Calculated properties

compound	symmetry	case	method	remark	result
ZnF3	R-3c	-	r2SCAN meta-GGA	-	Zn root mean square displacement (1D RMSD) at 298 K 0.082 Å; F root mean square displacement (1D RMSD) at 298 K 0.119 Å
ordered CdTe0.5S0.5	P-4m2	-	r2SCAN+rVV10 and r2SCAN	signs depend on the cell's orientation	piezoelectric constant d15 9.2 pC/N; piezoelectric constant d31 4.1 pC/N
ordered Mg0.5Cd0.5Te	Pmn2_1	electrons as charge carriers	r2SCAN+SOC	-	maximum power factor per unit relaxation time (PF/τ) at 300 K 1.6 ×10¹⁰ W/(m K² s); maximum power factor per unit relaxation time (PF/τ) at 600 K 7.1 ×10¹⁰ W/(m K² s); maximum power factor per unit relaxation time (PF/τ) at 900 K 20 ×10¹⁰ W/(m K² s)
ordered Cd0.25Zn0.75O	Pmn2_1	at 300 K	r2SCAN meta-GGA	-	cubic-to-harmonic force ratio in percent at classical thermal displacements 22; percentage share of four-phonon interactions in the scattering of heat-conducting phonons 11; percentage of lattice thermal conductivity from wave-like tunnelling 2
BaHo2CuO5	Pnma	-	r2SCAN meta-GGA	-	u_rms(Ba) along a at 298 K 0.078 Å; b-axis RMS displacement of Ba at 298 K 0.079 Å; square root of the c-axis mean-square displacement (MSD) of Ba at 298 K 0.091 Å; u_rms(Ho) along a at 298 K 0.059 Å; b-axis RMS displacement of Ho at 298 K 0.061 Å; square root of the c-axis mean-square displacement (MSD) of Ho at 298 K 0.061 Å
ErBi2O4Cl	P4/mmm	electrons	r2SCAN+SOC	-	maximum power factor per unit relaxation time (PF/τ) at 300 K 2.4 ×10¹⁰ W/(m K² s); maximum power factor per unit relaxation time (PF/τ) at 600 K 6.5 ×10¹⁰ W/(m K² s); maximum power factor per unit relaxation time (PF/τ) at 900 K 12 ×10¹⁰ W/(m K² s)
strontium gallate (SrGa2O4)	P2_1/c	-	r2SCAN meta-GGA	-	electronic dielectric constant 3.17; lattice contribution to the static dielectric constant 6.70; optical index n 1.78; Δn 0.039; sub-bandgap reflectance 0.079; electronic contribution to the polarizability 10.1 Å³ per formula unit
Ba2F2Se2Zn	P-4m2	-	r2SCAN meta-GGA	-	powder SHG coefficient 2.57 pm/V; max. d_SHG (all polarizations parallel) 3.51 pm/V; Miller coefficient 0.056 pm/V
brushite CaHPO4·2H2O	-	-	r2SCAN and r2SCAN+rVV10	-	ωLO,max 3637 cm-1
CdK2Pb	Cmcm	-	r2SCAN+SOC	The undoped crystal's own electrons and holes change the coefficient by 10 μV/K or more up to 10¹⁸ per cm³ at 300 K, up to 10²⁰ at 600 K and up to 10²⁰ at 900 K, and the second set's often at heavier doping and lower temperature too. Those values, of which some even have their sign reversed, hang on the gap, and on giving electrons and holes the same relaxation time. r2SCAN usually makes a gap too narrow. HSE06 gives these bands a gap of 0.36 eV	intrinsic c-axis conductivity per unit relaxation time (σc/τ) at T = 300 K 0.068 ×10¹⁸ per Ω m s; intrinsic c-axis conductivity per unit relaxation time (σc/τ) at T = 600 K 2.2 ×10¹⁸ per Ω m s; intrinsic c-axis conductivity per unit relaxation time (σc/τ) at T = 900 K 9.2 ×10¹⁸ per Ω m s
orthorhombic bismuth(III) fluoride	-	-	r2SCAN meta-GGA	-	ωLO,max 475 cm-1
Mg2PdF8	C2/m	at 600 K	r2SCAN meta-GGA	-	intragranular κ_lat along the a axis (grain size 100 nm) 2.1 W m⁻¹ K⁻¹; intragrain lattice thermal conductivity along b for a grain size of 100 nm 3.0 W m⁻¹ K⁻¹; c-axis lattice thermal conductivity of a single 100 nm grain 2.5 W m⁻¹ K⁻¹